Sr2VReO6 in Fm-3m; PBEsol; C44: 85.00 GPa; highest spin moment of any atom: 0.324 Bohr magnetons
Y2PN in P4/mmm; MACE-MPA-0 (machine-learned potential); C44: 63.51 GPa; VRH Poisson's ratio: 0.227; aggregate compressional wave velocity VP: 6.525 km/s; isotropic aggregate VS: 3.879 km/s; elastic Debye temperature θD: 479.0 K
ordered Ba0.5Ca0.5O in P-6m2; rigid-ion Morse (force field); C44: 32.35 GPa
HgGeNAs in P3m1; PET-OMAD-S (machine-learned potential); C44: 19.23 GPa; VRH Poisson's ratio: 0.316; aggregate compressional wave velocity VP: 3.774 km/s; isotropic aggregate VS: 1.956 km/s; elastic Debye temperature θD: 241.8 K
ordered In0.5Ga0.5AlO3 in R3; SevenNet-0 (machine-learned potential); C44: 72.84 GPa; VRH Poisson's ratio: 0.310; aggregate compressional wave velocity VP: 7.426 km/s; isotropic aggregate VS: 3.898 km/s; elastic Debye temperature θD: 600.4 K
VZn2Ge in P4/mmm; SevenNet-0 (machine-learned potential) (remark: doubtful: it relaxed to a cell whose proportions differ from the given one's by over 8%); C44: 24.05 GPa; VRH Poisson's ratio: 0.401
PbRuO3 in Pm-3m; PBEsol; C44: 60.86 GPa; highest spin moment of any atom: 0.916 Bohr magnetons; VRH Poisson's ratio: 0.341; aggregate compressional wave velocity VP: 5.375 km/s; isotropic aggregate VS: 2.640 km/s; elastic Debye temperature θD: 385.1 K
PbGe2S3 in P-3m1; PET-MAD-S 1.6 (machine-learned potential); C44: 53.07 GPa; VRH Poisson's ratio: 0.251; aggregate compressional wave velocity VP: 4.422 km/s; isotropic aggregate VS: 2.549 km/s; elastic Debye temperature θD: 299.7 K
ordered Sn0.25Si0.75 in P-4m2; PET-OMat-S (machine-learned potential); C44: 52.78 GPa; VRH Poisson's ratio: 0.246; HV (empirical estimate): 6.393 GPa; aggregate compressional wave velocity VP: 5.963 km/s; isotropic aggregate VS: 3.459 km/s; elastic Debye temperature θD: 397.2 K
ordered PbSe0.5Te0.5 in R-3m; PET-OMat-S (machine-learned potential); C44: 32.03 GPa; VRH Poisson's ratio: 0.314; aggregate compressional wave velocity VP: 2.975 km/s; isotropic aggregate VS: 1.550 km/s; elastic Debye temperature θD: 161.6 K
ordered Ge2.5Si0.5N4 in R-3m; PET-OMAD-S+D3(BJ) (machine-learned potential); C44: 167.3 GPa; VRH Poisson's ratio: 0.199; HV (empirical estimate): 29.08 GPa; aggregate compressional wave velocity VP: 9.025 km/s; isotropic aggregate VS: 5.531 km/s; elastic Debye temperature θD: 858.8 K
Pb3S2Se in P-3m1; MACE-MPA-0 (machine-learned potential); C44: 34.29 GPa; VRH Poisson's ratio: 0.287; aggregate compressional wave velocity VP: 3.243 km/s; isotropic aggregate VS: 1.771 km/s; elastic Debye temperature θD: 193.1 K
NiCuAl4 in P4/mmm; SevenNet-l3i5 (machine-learned potential); C44: 45.76 GPa
body-centered cubic elemental sodium; AM05; C44: 6.98 GPa; VRH Poisson's ratio: 0.296 [measured: C44 4.3 GPa (single crystal, 298 K), Poisson's ratio 0.34 (bcc, 298 K)]
CaCdAsCl in P-6m2; MACE-MPA-0 (machine-learned potential); C44: 9.97 GPa; VRH Poisson's ratio: 0.364; aggregate compressional wave velocity VP: 4.004 km/s; isotropic aggregate VS: 1.850 km/s; elastic Debye temperature θD: 202.0 K
MgCd2S3 in P3m1; SevenNet-l3i5 (machine-learned potential); C44: 13.77 GPa; VRH Poisson's ratio: 0.362; aggregate compressional wave velocity VP: 4.388 km/s; isotropic aggregate VS: 2.041 km/s; elastic Debye temperature θD: 233.6 K
Fe4CoPt5 in P4/mmm; EAM (force field); C44: 89.79 GPa; VRH Poisson's ratio: 0.375; aggregate compressional wave velocity VP: 4.270 km/s; isotropic aggregate VS: 1.911 km/s; elastic Debye temperature θD: 274.0 K
MgZn2S2Se in P3m1; SevenNet-0 (machine-learned potential); C44: 20.63 GPa
Al2NP in P3m1; PBE; C44: 51.91 GPa; VRH Poisson's ratio: 0.282; HV (empirical estimate): 8.571 GPa; aggregate compressional wave velocity VP: 8.329 km/s; isotropic aggregate VS: 4.590 km/s; elastic Debye temperature θD: 614.2 K
Ta3Mn3Sn2 in P-6m2; MACE-MPA-0 (machine-learned potential); C44: 26.11 GPa; VRH Poisson's ratio: 0.357; aggregate compressional wave velocity VP: 3.660 km/s; isotropic aggregate VS: 1.726 km/s; elastic Debye temperature θD: 223.8 K
ZrCo2H4 in I41/a; MACE-MPA-0 (machine-learned potential); C44: 61.45 GPa
InBNP in R3m; PET-OMat-S (machine-learned potential); C44: 44.04 GPa
ordered Sc0.5In0.5N in P3m1; PET-MAD-S 1.6 (machine-learned potential); C44: 53.80 GPa
VAlN in P4/nmm; PET-MAD-S 1.6 (machine-learned potential); C44: 29.43 GPa